DFT results

r²SCAN+D3(BJ) predicts that Au replacing Ge in chalcopyrite cadmium germanium arsenide (1 of 8 replaced) has a substitution energy of 1.77 eV. r²SCAN predicts that Mg substituting for Ag in a sheet of Ag2TcBr6 (1 in 8) has a substitution energy of -3.59 eV. PET-OMat-S (machine-learned potential) gives Cu replacing Nb in niobium oxide (Nb4O5) (P4_2/nmc) (1 of 16 replaced) a substitution energy of 2.66 eV. r²SCAN gives Mo replacing In in indium disilicate (In2Si2O7) (C2/m) (1 of 6 replaced) a substitution energy of 0.87 eV. MACE-MPA-0 (machine-learned potential) predicts that Cl replacing Se (site 2 of 3) in ordered CdS0.125Se0.375Te0.5 (P3m1) (1 of 9 replaced) has a substitution energy of -0.09 eV. AM05 gives Au replacing Pd (next to 1 In, 6 Pd and 7 Ti) in Ti2Pd3In intermetallic (P-3m1) (1 of 18 replaced) (remark: doubtful: it includes the strain energy of another functional's geometry) a substitution energy of 0.34 eV. LDA gives Sn replacing Al in Ga5AlAs2Sb4 (Pm) (1 of 4 replaced) (remark: doubtful: it includes the strain energy of another functional's geometry) a substitution energy of 0.85 eV. optB86b-vdW predicts that Cd replacing Mg in magnesium rhodium boride (MgRh3B) (C2) (1 of 6 replaced) (remark: doubtful: it includes the strain energy of another functional's geometry) has a substitution energy of 0.97 eV. r²SCAN+SOC predicts that La replacing Ba (11-fold site) in barium indium telluride (Ba2InTe4) (P2_1/m) (1 of 8 replaced) (remark: doubtful: it includes the strain energy of another functional's geometry) has a substitution energy of 0.27 eV. optB88-vdW gives Bi replacing Sn in magnesium hafnium tin oxide (Mg4HfSnO8) (F-43m) (1 of 4 replaced) (remark: doubtful: it includes the strain energy of another functional's geometry) a substitution energy of 2.41 eV. HSE gives Sc replacing Ta in tantalum iridium silicide (TaIrSi) (Pnma) (1 of 8 replaced) a substitution energy of -0.77 eV. HSE predicts that Li substituting for K in KAcCl4 (P4/mmm) (1 in 4) has a substitution energy of 0.96 eV.